gaseous Ru(NH2)2Cl4; PBE0-D3(BJ)//ωB97X-D3(BJ) (remark: the singlet is spin-contaminated, so the true gap may be twice this; spin-contaminated; a species has a lower, rearranged form); singlet energy relative to the triplet 3.1 kJ/mol
gaseous Ni(CH3C(O)O)Cp; PW6B95-D3(BJ)//ωB97X-D3(BJ) (remark: the singlet is spin-contaminated, so the true gap may be twice this); singlet energy relative to the triplet 23.4 kJ/mol
gaseous MoHCpCl2; PW6B95-D3(BJ)//ωB97X-D3(BJ) (remark: the singlet is spin-contaminated, so the true gap may be twice this); singlet energy relative to the triplet 6.9 kJ/mol
gaseous V(CH3NCH2)(N(CH3)2)3; PBE0-D3(BJ)//ωB97X-D3(BJ) (remark: a ground state's spin is unsure); singlet energy relative to the triplet 7.2 kJ/mol
gaseous IrHCl3I; ωB97M-V//ωB97X-D3(BJ) (remark: the singlet is spin-contaminated, so the true gap may be twice this; strong spin-orbit coupling is left out); singlet energy relative to the triplet 5.1 kJ/mol